First-principles data

| formula | space group | case | method | remark | result |
|---|---|---|---|---|---|
| CsLaTe2 | R3m | (11-20) surface, 4.7 Å film | HSE | - | electron affinity 2.26 eV |
| Mg3Ag2Ga9 | Immm | Li substituting for Ag, 16.7% Li | r²SCAN+SOC | - | density of states within about 0.4 eV of the Fermi level 0.270 states/eV per atom |
| Zr4AuSnC2 | P-6m2 | neutral Zr vacancy (site 2 of 2), 32-atom cell | r²SCAN+SOC | - | density of states within about 0.4 eV of the Fermi level 0.467 states/eV per atom |
| Ca2Ru3CoB4 | P-4m2 | N substituting for B (next to 4 Ru), 1 in 16 | optB88-vdW | doubtful: it includes the strain energy of another functional's geometry | substitution energy 0.16 eV |